First-principles data

a Si dangling bond (backed by two Si and one O) near the interface of HfO2 on Si(001), 0.6 Å into the Si from interface 2, the lower (001) face of Si against HfO2, total charge 0, reaction: Si• + NH3 → Si-NH2 + H by RPBE (remark: one path at one site in one model; the bonds that change differ from those named; the released atom ends up bonded, not free; not checked against measurements) → energy of the transition state relative to the neutral dangling bond alone and NH3 in the gas 0.92 eV, energy of the final state relative to the neutral dangling bond alone and NH3 in the gas 0.57 eV
a C dangling bond (backed by three C, a C on a Si site of the top layer) near the interface of SiO2 on the polar faces of 4H-SiC (model 4), 0.9 Å into the 4H-SiC from interface 1, the Si face, (0001), of 4H-SiC against SiO2, total charge 0, reaction: among the atoms of C• + NH3, a step that breaks Si-N and forms C-N by r2SCAN+rVV10 (remark: one path at one site in one model; a more direct path may be much lower; not checked against measurements) → energy of the transition state relative to the neutral dangling bond alone and NH3 in the gas 0.58 eV
Si(001)/Si<sub>2</sub>N<sub>2</sub>O system, Si dangling bond (backed by three Si, a centre of the Pb family) near the interface, 0.8 Å into the Si from interface 1, total charge 0, reaction: Si• + NH3 → Si-NH2 + H by DFT-HSE06 (remark: one path at one site in one model; the bonds that change differ from those named; the released atom ends up bonded, not free; not checked against measurements) → energy of the transition state relative to the neutral dangling bond alone and NH3 in the gas 1.69 eV
near-interface Si dangling bond with two O and one Si back-bonds at SiO<sub>2</sub> on Si(001) (model 2), 0.9 Å into the amorphous SiO2 from interface 1, total charge 0, reaction: Si• + NH3 → Si-NH2 + H by HISS (remark: one path at one site in one model; the bonds that change differ from those named; the released atom ends up bonded, not free; not checked against measurements) → energy of the transition state relative to the neutral dangling bond alone and NH3 in the gas 0.84 eV
SiO2 on Si0.75Ge0.25(001) strained to Si, Si dangling bond (backed by two Si and one Ge, a centre of the Pb family) near the interface, 0.9 Å into the Si0.75Ge0.25 from interface 1, total charge 0, reaction: Si• + NH3 → Si-NH2 + H by RPBE (remark: one path at one site in one model; the bonds that change differ from those named; the released atom ends up bonded, not free; may include a change elsewhere in the stack; not checked against measurements) → energy of the transition state relative to the neutral dangling bond alone and NH3 in the gas 1.22 eV
Ga dangling bond back-bonded to three N atoms near the Al<sub>2</sub>O<sub>3</sub>/Al<sub>0.25</sub>Ga<sub>0.75</sub>N(0001) interface, 0.9 Å into the Al0.25Ga0.75N from interface 1, the Ga face, (0001), of Al0.25Ga0.75N against Al2O3, total charge 0, reaction: Ga• + NH3 → Ga-NH2 + H by DFT-r2SCAN (remark: one path at one site in one model; the released atom ends up bonded, not free; not checked against measurements) → energy of the transition state relative to the neutral dangling bond alone and NH3 in the gas 2.03 eV, energy of the final state relative to the neutral dangling bond alone and NH3 in the gas 1.64 eV
Si dangling bond back-bonded to two N and one O near the Si<sub>4</sub>O<sub>5</sub>N<sub>2</sub>/Si(001) interface, 1.9 Å into the amorphous Si4O5N2 from interface 1, total charge 0, reaction: Si• + NH3 → Si-NH2 + H by LC-ωPBE (remark: one path at one site in one model; the bonds that change differ from those named; the released atom ends up bonded, not free; not checked against measurements) → energy of the transition state relative to the neutral dangling bond alone and NH3 in the gas 0.59 eV, energy of the final state relative to the neutral dangling bond alone and NH3 in the gas -0.97 eV
trivalent silicon defect (neighbors: 2 Ge + 1 O) near the interface of Si-lattice-matched strained Si<sub>0.75</sub>Ge<sub>0.25</sub>(001) with a HfO<sub>2</sub>-on-SiO<sub>2</sub> dielectric, 0.4 Å into the Si0.75Ge0.25 from interface 4, the lower (001) face of Si0.75Ge0.25 against SiO2, total charge 0, reaction: Si• + NH3 → Si-NH2 + H by DFT-r2SCAN (remark: one path at one site in one model; the bonds that change differ from those named; the released atom ends up bonded, not free; a doubtful saddle; no saddle lies above both ends; not checked against measurements) → energy of the transition state relative to the neutral dangling bond alone and NH3 in the gas -0.01 eV